Computed values

The hafnium-beryllium pair (Hf<sub>Al</sub>–Be<sub>Al</sub>) in AlN (charge -1, spin 1/2, about C1 symmetry, nucleus: Al with 4 N at 1.87 to 1.90 Å, 5.41 Å from the atom with the most spin) was studied in HSE, where its ²⁷Al quadrupolar coupling constant equals 2.13 MHz, its EFG asymmetry (V<sub>xx</sub> − V<sub>yy</sub>)/V<sub>zz</sub> equals 0.67, its Voronoi spin population of the atom equals 0.006 electrons, its net s-electron spin within the atom's projector augmented-wave sphere equals 0.002 electrons, its l = 1 component of the spin population in the atom's PAW sphere equals 0.002 electrons and its d-projected spin magnetization within the atom's PAW sphere equals 0.001 electrons.